Calculated properties

One impact of a neutral 25 eV Ar atom on clean MgO(100) surface (incident along the normal, aimed at a point 0.1 Å from the middle of the widest gap between the top atoms, on a line that passes 1.40 Å from O at the top and 1.45 Å from Mg at the top, slab at 0 K, depths below the host's highest atom, negative above it) was studied in r²SCAN molecular dynamics (remark: the total energy wasn't well conserved; one trajectory, not a mean), where its net potential-energy increase ΔEp after 1.2 fs equals -0.05 eV, its net potential-energy increase ΔEp after 7.1 fs equals -0.04 eV, its net potential-energy increase ΔEp after 13 fs equals 0.23 eV, its net potential-energy increase ΔEp after 19 fs equals 1.95 eV, its net potential-energy increase ΔEp after 25.5 fs equals 8.34 eV and its net potential-energy increase ΔEp after 28.6 fs equals 11.63 eV.
Within LC-ωPBE-D3(BJ)/SMD//B3LYP-D4, W–O bond cleavage in WO₂(OH)-OWO₂OH (WO₃ cluster model) by two HF molecules in aqueous solution (etchant conc. 1 M, its parts pre-associated, 3 added explicit waters, alternate to the lowest path located, metal takes up the entering group first) (remark: this method missed its lab check; rough, as a constrained structure stands in for a saddle; the metal has fewer neighbors than in many solids, so may react far more easily than its film; the metal may hold too few waters; ωB97M-V's barriers on metals are below measured ones; forms with a further bridge, which can be much lower, were left out) is found to have a Gibbs energy of activation at 25 °C taken as the largest increase from the reactants or any preceding minimum of 52.9 kJ mol⁻¹.
a 3-atom Sn cluster on β-Si3N4(10-10) with 4.5 NH2 and 4.5 NH per nm² (lowest form found, unreacted with the surface) was studied in rev-vdW-DF2 (remark: the same calculation in r2SCAN+rVV10 missed its lab check; the program warned about an electronic state), where its average binding energy per atom of the supported cluster, free-atom reference (positive = bound) equals 2.26 eV.
Within r²SCAN+rVV10//rev-vdW-DF2, the reaction H2O* + F* → HF* + OH* on Pt(111) (remark: not checked against measurements) is found to have a surface reaction energy ΔE, each adsorbate in its own cell of 0.15 eV.